Calculated properties

Formula  Symmetry  Case  Theory  Remark  Result
alpha-Al2O3  -  yttrium incorporated on the aluminum sublattice, charge 0, atom: O with 3 Al at 1.81 to 1.95 Å and 1 Y at 2.06 Å, 2.1 Å from the defect  r²SCAN  -  net Bader charge on O in the ground state -1.60 e; shift in the QTAIM atomic charge of O from its value in the defect-free crystal 0.07 e
a-HfO2 functionalized with OH at 6.7 groups/nm²  -  O atom (bonded to C, and to Hf of the surface; accepting an H bond from O) of intact adsorbed acetylacetone (enol), adsorption density 0.84 nm⁻²  r²SCAN on r²SCAN+rVV10 geometries  one small patch, and a learned potential made the glass  net Bader charge of the oxygen atom in the ground state -1.24 e; final-state partial charge on O from Bader analysis, including the charge of the core hole -0.75 e; number of electrons gained by the adsorbate on core-hole formation from Bader analysis, which overestimates the charge transfer 0.13
(101) surface of α-cristobalite SiO2 with a single-silanol density of 4.9 nm⁻²  -  surface O atom (bonded to H and Si, and to Hf of the adsorbate; level with the adsorbate-free surface's top heavy atom) beside the adsorbed product of the step O-Hf(NEtMe)3* + H2 → O-HfH(NEtMe)2* + HNEtMe (earlier: Hf(NEtMe)4 binds at O-H and loses NEtMe as HNEtMe), adsorption density 0.61 nm⁻²  r²SCAN on r²SCAN+rVV10 geometries  the product may have lower forms  net Bader charge of the oxygen atom in the ground state -1.47 e; final-state partial charge on O from Bader analysis, including the charge of the core hole -1.05 e
InGaZnO4  P2/m  tin incorporated on the indium sublattice paired with a vacancy on the gallium sublattice, Ga and Zn ordered in rows, charge -2, on the In site with 6 O at 2.17 to 2.23 Å, atom: O with 1 Ga at 1.81 Å and 2 Zn at 1.89 to 2.00 Å, 2.2 Å from the defect  r²SCAN  -  net Bader charge on O in the ground state -1.27 e; shift in the QTAIM atomic charge of O from its value in the defect-free crystal 0.03 e
beta-Ga2O3  -  molybdenum incorporated on the gallium sublattice, defect charge +3, Ga site with CN = 4, host d(Ga–O) = 1.84–1.87 Å  r²SCAN  -  3-atom average QTAIM charge for the lower-valued of 2 kinds of O site 1.8 Å from the defect centre -1.07 e; O QTAIM charge (single atom, 1.8 Å from the defect centre, higher-valued of 2 site types there) -1.01 e; atoms-in-molecules (AIM) charge of one oxygen atom 2.9 Å from the defect's center -1.29 e; mean Bader charge per atom for 2 Ga atoms lying 3.2 Å from the defect center 1.92 e; mean Bader charge per atom for 2 O atoms lying 3.3 Å from the defect center -1.30 e; mean Bader charge per atom for 4 O atoms lying 3.4 Å from the defect center -1.29 e
monoclinic ZrO2  P2_1/c  nitrogen interstitial, charge state +1  r²SCAN  -  mean Bader charge per atom for 2 O atoms lying 1.5 Å from the defect center -0.95 e; atoms-in-molecules (AIM) charge of one zirconium atom 2.2 Å from the defect's center 2.58 e; atoms-in-molecules (AIM) charge of one oxygen atom 2.4 Å from the defect's center -1.27 e; atoms-in-molecules (AIM) charge of one zirconium atom 2.5 Å from the defect's center 2.67 e; atoms-in-molecules (AIM) charge of one oxygen atom 2.5 Å from the defect's center -1.28 e; atoms-in-molecules (AIM) charge of one oxygen atom 2.7 Å from the defect's center -1.34 e
(111) surface of iridium with 25% of its fcc hollows occupied by oxygen in a 2×2 superstructure  -  surface O atom (bonded to Ir, and to C of the adsorbate; 0.8 Å above the adsorbate-free surface's top heavy atom) beside intact adsorbed hexafluorobutadiene, adsorption density 0.98 nm⁻²  r²SCAN on r²SCAN+rVV10 geometries  at best metastable, as a reacted form is lower; a bond of the surface opens  net Bader charge of the oxygen atom in the ground state -1.11 e; final-state partial charge on O from Bader analysis, including the charge of the core hole -0.70 e
wurtzite ZnO  P6_3mc  copper incorporated on the zinc sublattice paired with a vacancy on the oxygen sublattice, charge +1, atom: O with 4 Zn at 1.90 to 2.01 Å, 3.2 Å from the defect  r²SCAN  -  net Bader charge on O in the ground state -1.26 e; shift in the QTAIM atomic charge of O from its value in the defect-free crystal 0.01 e